With ωB97M-V/SMD//B3LYP-D4, we obtain for aqueous Si-H bond oxidation with AcOOH as the oxidant in the Si(SiH3)(SnH3)(OH)-H cluster used to model SiGeSn (multistep oxidation in 1 M etchant with 3 extra explicit solvent waters) (remark: this method missed its lab check) a gas-phase electronic energy component of the Gibbs free energy of activation at 25 °C of 60.1 kJ/mol, a ZPE correction to the activation free energy at 25 °C of -1.5 kJ/mol, a thermal enthalpy contribution to the Gibbs free energy of activation at 25 °C of 1.2 kJ/mol and a −TΔS contribution to ΔG‡ at 25 °C of 51.9 kJ/mol. With r2SCAN+rVV10//rev-vdW-DF2, we obtain for Rh(Me-amd)(CO)2(ads) → Rh(CH3NC(CH3)NCH2)(CO)2(ads) + H(ads) on the Rh(111) surface precovered with 23.5 B atoms per nm² (1.57 nm² cell, Me-amd: N,N'-dimethylacetamidinate) (remark: the same calculation in rev-vdW-DF2 missed its lab check on clean surfaces' barriers; the surface itself rearranges; an adsorbed state may be short-lived; the layer has a lower arrangement that the search missed; the search may have missed a lower arrangement of the layer; the slab's lower magnetic state isn't used) an intrinsic activation energy of the surface step, from the adsorbed reactant of 0.42 eV. Calculations on cluster of 4 Sn atoms on Si(111) terminated by a single H on each top Si atom (lowest total energy among the structures sampled, no cluster-surface reaction) with PBEsol (remark: the same calculation in r2SCAN+rVV10 missed its lab check; the intact adatom is only metastable; rests on an intact structure that is metastable against reacting with the surface; the flat form isn't level) yield an energy per atom to break the cluster up completely into isolated adatoms on the surface of 1.47 eV and an energy required to detach a single atom from the cluster onto the bare surface as an isolated adatom of 2.26 eV. With r2SCAN+rVV10//rev-vdW-DF2, we obtain for Mo(C6H6) on the (321) surface of molybdenum precovered with 16.2 oxygen atoms per nm² (A = 1.11 nm²) (remark: the same calculation in rev-vdW-DF2 missed its lab check on clean surfaces; an adsorbed state may be short-lived; an adsorbate's ring lies on the surface, and has nearly left its metal; it binds differently on the clean surface) a change in adsorption energy relative to the clean surface (positive = weaker binding) of 0.67 eV. With HSE06 on r2SCAN geometries, we obtain for a Ga atom (bonded to 4 O; to 6 O without the defect; 2.54 Å from the defect) at an O vacancy (charge 0; the missing O was bonded to 3 In and 1 Ga; nearest metals In at 1.5 Å, In at 2.4 Å, Ga at 2.5 Å, In at 2.6 Å and In at 2.8 Å) in amorphous indium gallium oxide with an atomic In:Ga ratio of 3:1 (remark: such values missed their lab check; a learned potential made the glass; it may ionize in a larger cell; includes a lasting rearrangement of the glass) a ⁷¹Ga quadrupolar coupling constant C_Q of 27.7 MHz. With LAK on r2SCAN geometries, we obtain for an O atom (bonded to 4 Zn; 3.25 Å from the defect) at an O vacancy holding one H (charge -1; as H on metal; the missing O was bonded to 4 Zn; nearest metals Zn at 1.9 Å, Zn at 2.0 Å, Zn at 2.1 Å, Zn at 2.2 Å and Zn at 3.4 Å) in amorphous gallium zinc oxide with an atomic Ga:Zn ratio of 1:5 (remark: such values missed their lab check; a learned potential made the glass; it may ionize in a larger cell; metals trap two of the electrons, and in HSE06 such forms are almost never as stable as charge +1) a ¹⁷O QCC (C_Q) of -1.08 MHz. With r2SCAN, we obtain for an O atom (bonded to 3 In and 1 Zn; 3.66 Å from the defect) at an O vacancy holding two H (charge 0; as two H on metals; the missing O was bonded to 1 In and 2 Zn; nearest metals Zn at 2.0 Å, In at 2.1 Å, Zn at 2.3 Å, In at 3.4 Å and In at 3.4 Å) in amorphous indium zinc oxide with an atomic In:Zn ratio of 2:1 (remark: not checked against measurements; a learned potential made the glass; with the core hole its sign may differ) an O 1s BE shift (initial state only) vs. mean O BE of the defect-free film of -0.16 eV and a defect-induced initial-state shift in the O 1s binding energy of the same atom of -0.04 eV. With r2SCAN, we obtain for interstitial oxygen near the interfaces of SiO2 with the two polar faces of 4H-SiC (model 3) (1.0 Å into the amorphous SiO2 from interface 1, the Si face, (0001), of 4H-SiC against SiO2, bonded to 2 Si at charge 0, bonded to 2 Si at charge -2) (remark: one site in one model; a metastable level in HSE06; its rebonding leaves an atom further out short of a bond; the defect moves or rebonds away from this site; the same calculation in HSE06 missed its lab check) an ε(-1/-2) − E_VBM, 4H-SiC of 2.60 eV. Calculations on the surface step MoH2* + H* → MoH* + H2* on the Mo/Si-terminated (110) surface of tetragonal MoSi2 with harmonic transition-state theory on RPBE//rev-vdW-DF2 (remark: the saddle has no imaginary mode on a rigid slab) yield a log10 of the forward rate constant in site⁻¹ s⁻¹ at 200 °C and unit coverages of 5.9, a log10 of the forward rate constant in site⁻¹ s⁻¹ at 300 °C and unit coverages of 7.0, a log10 of the forward rate constant in site⁻¹ s⁻¹ at 400 °C and unit coverages of 7.8 and a log10(k_rev/s⁻¹) at 300 °C, per site at unit coverages of 12.6. Calculations on an added P atom (bonded to 3 O at 1.50 to 1.60 Å and 1 P at 2.16 Å; 0.4 Å into the InP from the interface) at P on In's site (charge +2; 0.4 Å into the InP from the interface) in a stack of Al2O3 on the In-terminated (001) face of InP with r2SCAN ΔSCF on HSE06 geometries (remark: atoms' shifts narrowly missed their lab check; one small model of the interface; includes a wider rearrangement of the stack; atoms move off their sites) yield a P 2p XPS peak shift towards higher binding energy from the mean peak position inside defect-free InP of 5.23 eV. Calculations on a Ce-on-Al substitution in w-AlN (neutral defect, S = 1/2, concentration 1 × 10²⁰ cm⁻³, directionally averaged) with HSE06 (partly with r2SCAN force constants) + T-matrix and Boltzmann transport (remark: the same calculation in r2SCAN missed its lab check; leaves out scattering by the defect's spin or reorientation) yield a lattice contribution to thermal conductivity at 300 K including boundary scattering with Lb = 20 nm of 27.9 W m-1 K-1, a lattice contribution to thermal conductivity at 300 K including boundary scattering with Lb = 100 nm of 54.7 W m-1 K-1 and a lattice contribution to thermal conductivity at 300 K including boundary scattering with Lb = 1000 nm of 77.9 W m-1 K-1. With LAK on r2SCAN geometries, we obtain for an O atom (bonded to 4 Zn; 3.04 Å from the defect) at interstitial H (charge -1; as H on metal; nearest metals Zn at 1.7 Å, In at 1.9 Å, Zn at 2.7 Å, Zn at 2.8 Å and Zn at 3.0 Å) in amorphous In-Zn oxide (In:Zn = 1:5) (remark: such values missed their lab check; a learned potential made the glass; usually not the lowest form at this charge; includes a lasting rearrangement of the glass) a ¹⁷O QCC (C_Q) of 2.19 MHz. With PBEsol on HSE06 geometries, we obtain for a Si dangling bond (backed by two Si and one O) (charge +1; 1.0 Å into the Si from the interface; nearest its centre are Si at 0.0 Å, O at 1.6 Å and Si at 2.3 Å) in a stack of HfSiO4 film on the Si(001) substrate (remark: atoms' shifts narrowly missed their lab check; one small model of the interface) an initial-state shift in the 2p binding energy of one silicon atom caused by the defect centered 0.0 Å away of 1.44 eV, an initial-state shift in the 1s binding energy of one oxygen atom caused by the defect centered 1.6 Å away of 0.86 eV, an initial-state contribution to the defect-induced Si 2p binding-energy shift ΔEB, averaged over 2 atoms at a distance of 2.3 Å from the defect center of 0.71 eV, an initial-state shift in the 2p binding energy of one silicon atom caused by the defect centered 3.0 Å away of 0.44 eV, an initial-state shift in the 2p binding energy of one silicon atom caused by the defect centered 3.2 Å away of 0.55 eV and an initial-state shift in the 2p binding energy of one silicon atom caused by the defect centered 3.3 Å away of 0.51 eV. With r2SCAN, we obtain for Mg_Si substitutional defect at the coincidence-site interface of tetragonal-phase WSi2(110) and Ti-terminated TiN(111) (1 solute per 0.71 nm², 4:9 surface unit cell match, twist angle 0.2°, TiN strain 1.2% and 0.4%) (remark: this method missed its lab check; an idealized interface, with no sites tried inside the TiN; the conductor would break within itself first) a Rice-Wang strengthening energy per solute atom (positive = strengthening, negative = embrittling), solute remaining on the WSi2 surface of -1.03 eV and a change in work of separation per unit area, solute on the WSi2 fracture surface of -0.23 J/m^2. Calculations on the reaction Sc-O + HF → Sc-F + H-O of one molecule with one Sc-O bond in vitreous Sc2O3 (at one 2.06 Å bond chosen for a low-lying TS, where the attacked Sc has 6 O neighbors and the leaving O has 4 Sc, at 98°, 103° and 145° to the bond) with rev-vdW-DF2 on r2SCAN+rVV10 geometries (remark: the same calculation in r2SCAN+rVV10 missed its lab check on reaction energies; a learned potential made the glass; other bonds change too; the search is unsure in glasses with a metal; the molecule falls apart with no barrier; the attacked bond doesn't fully break) yield an E(product) − E(empty glass) − E(free molecule) of -1.49 eV. Calculations on a free-standing wurtzite (P6_3mc) AlN(0001) slab with 7 cation layers (2 × 2, OH⁻ and H⁺ adsorbed on the positive and negative faces respectively, 3 of each per cell, 1 Sc for Al per 33 Å² cell in the outermost cation layer on the positive side) with r2SCAN+rVV10 (remark: not checked against measurements; includes a lasting rearrangement of the host; sensitive to the arrangement of H) yield a change in vacuum-level offset upon doping (positive-polarization face minus negative-polarization face) of 0.04 eV.